Simulation summary

compound  space group  case  theory  remark  result
Mg1 S3 Y2  I4/mmm, no. 139  (100) face, 7.6 Å slab  vdW-DF3-opt2  doubtful  density of states within about 0.2 eV of the Fermi energy 0.478 states/eV per atom
Au1 Ca2 Sr1  P4mm, no. 99  -  r²SCAN+SOC  -  density of states within about 0.2 eV of the Fermi energy 0.868 states/eV per atom; mean magnitude of the group velocity on the Fermi surface 3.450 10⁵ m/s
Mg1 Pd1 Sr1  -  (100)-oriented film, approximately 8 Å thick, with Si on the outermost Pd sites  HISS  -  density of states within about 0.2 eV of the Fermi energy 0.410 states/eV per atom
Al2 Ti3 Zn1  P4/mmm, no. 123  (101) face, 10.8 Å slab  vdW-DF2  -  density of states within about 0.2 eV of the Fermi energy 1.071 states/eV per atom
Mo5 V2  C2/m, no. 12  (001) face, 20.4 Å slab  r²SCAN+rVV10+SOC  -  density of states within about 0.2 eV of the Fermi energy 0.605 states/eV per atom
Bi2 Ca1 Rh1  P4/nmm, no. 129  (101) face, 8.2 Å slab  r²SCAN+D3(BJ)+SOC  -  density of states within about 0.2 eV of the Fermi energy 0.392 states/eV per atom
La2 Si1 Zn1  P21/m, no. 11  (010) face, 8.2 Å slab  PBEsol  -  density of states within about 0.2 eV of the Fermi energy 1.025 states/eV per atom
Ti2TaNi2Al5  P4/mbm  (100) surface, 17.2 Å film  BEEF-vdW  -  density of states within about 0.2 eV of the Fermi energy 0.605 states/eV per atom
ordered Sr0.5Ca0.5Ag  -  (110)-oriented film, approximately 11 Å thick, with Mg on the outermost Ca sites  PBEsol  doubtful  density of states within about 0.2 eV of the Fermi energy 0.499 states/eV per atom
Mg1 Ta1 Ti1  P4/nmm, no. 129  (110) face, 6.9 Å slab  r2SCAN  -  density of states within about 0.2 eV of the Fermi energy 1.158 states/eV per atom
Ba2CaBiO6  R-3  (11-20) surface, 6.1 Å film  r²SCAN+D3(BJ)  -  density of states within about 0.2 eV of the Fermi energy 1.194 states/eV per atom
alpha-Sr2VO4  I4/mmm  (100) surface, 3.8 Å film  PBEsol  -  density of states within about 0.2 eV of the Fermi energy 0.453 states/eV per atom; spin polarization near the Fermi level 99.81 %; largest local magnetic moment (spin contribution) 0.744 μ_B